NaPRb₂ in P6₃/mmc, no. 194 | DFT (r2SCAN) | volume per atom: 33.9 Å³/atom
Cd₅Hg₂S₇ in I4̄m2, no. 119 | SevenNet-0 (machine-learned potential) | volume per atom: 26.5 Å³/atom
O₂S₃Sb₃ in I4/mmm, no. 139, -3% equibiaxial strain in (001) | SevenNet-0+D3(BJ) (machine-learned potential) | volume per atom: 18.3 Å³/atom
Co₂In₂PdPt in P3m1, no. 156 | HSE12s | volume per atom: 16.4 Å³/atom